## K3MoOS4H (Pmn2_1)
r2SCAN+rVV10 results
electron occupation of the 1s subshell per hydrogen atom: 0.8
VBM-referenced center of mass of the occupied H 1s partial DOS: -6.41 eV
electron occupation of the 3p subshell per sulfur atom: 4.7
VBM-referenced center of mass of the occupied S 3p partial DOS: -1.39 eV

## La4SnAsTe2 (P2/m)
r2SCAN+rVV10 results
worst-axis resistivity scaling figure of merit ρ_0 × λ: 33.8 ×10⁻¹⁶ Ω m²

## C12H15NO5 (P2_1)
r2SCAN+rVV10 results
C11: 36.0 GPa
C12: 2.9 GPa
C13: 8.1 GPa
C22: 22.5 GPa
C23: 7.3 GPa
C33: 45.9 GPa

## TiLaO2N (P1)
r²SCAN results
electron effective mass at 15° from the normal to the ac plane: 0.65 m_e
m_e* at 15° from a: 0.72 m_e

## GaPt2Sr (R-3m)
r²SCAN results
shear modulus of elasticity: 52.7 GPa
Young's modulus E: 138 GPa
ν: 0.31
theoretical density: 11.9 g/cm^3
B: 121 GPa
Ranganathan–Ostoja-Starzewski anisotropy index: 0.23

## Ba2Ni2Ga (R-3m)
r2SCAN+rVV10 results
electron occupation of the 4p subshell per gallium atom: 2.9
Ga 4p-band center vs. E_F (occupied states): -2.71 eV

## CdKAsO4 (R-3)
r²SCAN results
formation enthalpy: -1.64 eV atom⁻¹

## LaMn4O10B3 (Cm)
r2SCAN+U results
V/N: 11.4 Å³/atom

## Eu3As2S8 (R-3c)
r2SCAN+rVV10 results
electron occupation of the 5d subshell per europium atom: 1.3
electron occupation of the 4f subshell per europium atom: 6.9
VBM-referenced center of mass of the occupied Eu 4f partial DOS: -0.07 eV
electron occupation of the 4s subshell per arsenic atom: 1.3
VBM-referenced center of mass of the occupied As 4s partial DOS: -13.70 eV
electron occupation of the 4p subshell per arsenic atom: 2.7

## SnSbSe3 (P21/m)
r2SCAN+rVV10 results
shear modulus of elasticity: 11.8 GPa
Young's modulus E: 32.1 GPa
ν: 0.36
theoretical density: 5.93 g/cm^3
B: 36.1 GPa
Ranganathan–Ostoja-Starzewski anisotropy index: 0.52

## TcPaPO (P4/nmm)
r²SCAN results
Fermi-level DOS projected onto Pa 6d orbitals (per eV per Pa atom): 0.22
Fermi-level DOS projected onto Pa 5f orbitals (per eV per Pa atom): 0.60
Fermi-level DOS projected onto Tc 4d orbitals (per eV per Tc atom): 0.56
Fermi-level DOS projected onto P 3p orbitals (per eV per P atom): 0.092
Fermi-level DOS projected onto O 2p orbitals (per eV per O atom): 0.021

## Al3Zn2Ag4 (C2/m)
r²SCAN results
C44: 19.7 GPa
C55: 40.5 GPa
C66: 34.3 GPa
C15: 4.8 GPa
C25: -5.4 GPa
C35: 2.9 GPa